Calculated properties

We ran r2SCAN on the (110) surface of Nd1 Ni4 Si1 (Cmmm) (Ni termination above NiSi) and found that its E_vac − EF is 4.80 eV.

We ran r2SCAN on the (110) surface of Cu3Au-type Ni3Sn (NiSn termination above 2 Ni) and found that its E_vac − EF is 4.41 eV.

When the (100) surface of Mo5 Si2 Ti1 (P-4m2) (a half-occupied layer of Mo termination above TiMoSi) is calculated with r2SCAN, the E_vac − EF is 4.13 eV.

When the (20-21) surface of LaCo6Si4 (P-6m2) (ending in Si over Co2Si2) is calculated with r2SCAN, the E_vac − EF is 4.17 eV.

When the (110) surface of Ca2Ni3 (Cmce) (ending in half a plane of Ni over CaNi) is calculated with r2SCAN, the E_vac − EF is 3.08 eV.

We ran r2SCAN on the (100) surface of B2 Co1 Ir5 Mg2 (P4/mbm) (Mg termination above Ir) and found that its E_vac − EF is 4.60 eV.

We ran r2SCAN on the (10-10) surface of B1 Pt2 Y1 (P6222) (a half-occupied layer of Pt termination above YB) and found that its E_vac − EF is 4.08 eV.

When the (001) surface of B3 Co1 Mo3 (Cmcm) (MoB termination above MoB and MoB) is calculated with r2SCAN, the E_vac − EF is 4.21 eV.

When the (111) surface of C2 Co1 Er1 (Amm2) (Co termination above Er) is calculated with r2SCAN, the E_vac − EF is 3.33 eV.

We ran r2SCAN on the (001) surface of Ti5Si2P2 (Cmce) (ending in 2 Ti over Si) and found that its E_vac − EF is 3.40 eV.

When the (11-2) surface of La6 S2 Se3 Si1 (C2/m) (La6 S2 Se3 Si1 termination above La6 S2 Se3 Si1) is calculated with r2SCAN+rVV10, the E_vac − EF is 2.50 eV.

Measurements on Hf (P63/mmc) find a work function of 3.9 eV (commercially pure, 0.2-3% Zr). When the (0001) surface of omega-Hf (a half-occupied layer of Hf termination above 2 Hf) is calculated with r2SCAN, the E_vac − EF is 3.56 eV.

We ran r2SCAN on the (012) surface of ScZr9O20 (P1) (ending in Zr5O10 over ScZr4O10) and found that its E_vac − EF is 5.53 eV.

When the (001) surface of Au1 In1 Y2 (P4/mmm) (Y termination above Au) is calculated with r2SCAN, the E_vac − EF is 3.31 eV.

When the (100) surface of Hf3 N1 Ta1 (Pm-3m) (HfTa termination above Hf2N) is calculated with r2SCAN, the E_vac − EF is 4.17 eV.

When the (010) surface of Pd2 Se2 Y7 (Imm2) (YSe2 termination above Y) is calculated with r2SCAN, the E_vac − EF is 3.20 eV.

We ran r2SCAN on the (101) surface of CaRh2Sn2 (P4/nmm) (ending in RhSn over RhSn and RhSn) and found that its E_vac − EF is 4.58 eV.

We ran r2SCAN+rVV10 on the (10-1) surface of Se5 Y6 (C2/m) (Se5 Y6 termination above Se5 Y6) and found that its E_vac − EF is 2.83 eV.

When the (001) surface of Cu1 Eu1 O1 Se1 (P4/nmm) (a half-occupied layer of Cu termination above Se) is calculated with r2SCAN, the E_vac − EF is 5.44 eV.

In the lab, the (111) surface of TiC (Fm-3m) shows a work function of 4.7 eV ((111) face). We ran r2SCAN on the (111) surface of rock-salt TiC (Fm-3m) (a half-occupied layer of C termination above Ti) and found that its E_vac − EF is 5.84 eV.

We ran r2SCAN on the (10-11) surface of Hf2 Mg1 Rh4 Zn1 (R-3m) (Rh termination above Hf, Rh and Zn) and found that its E_vac − EF is 3.81 eV.

When the (110) surface of B2 Ge1 Ta5 (I4/mcm) (B termination above Ta4B2) is calculated with r2SCAN, the E_vac − EF is 4.78 eV.

When the (111) surface of Fe1 Ga3 (P42/mnm) (2 Ga termination above Fe) is calculated with r2SCAN, the E_vac − EF is 4.50 eV.

When the (0001) surface of Cu1 Si1 Tm1 (P63/mmc) (a half-occupied layer of Tm termination above CuSi) is calculated with r2SCAN, the E_vac − EF is 2.17 eV.